Q: What does PBEsol on HSE06 geometries give for a vacancy on the O sublattice next to a C substitutional on Al in alpha-Al₂O₃ (R3̄c, No. 167) (charge 0, spin 1/2, about C1 symmetry, nucleus: Al with 6 O at 1.82 to 2.01 Å, 2.9 Å from the atom with the most spin) (remark: this charge is never the stable one; the isotropic part lacks core polarization)?
A: The a_iso(²⁷Al) is 17.8 MHz and the ²⁷Al anisotropic hyperfine constant b (A∥ = a + 2b) is 1.76 MHz.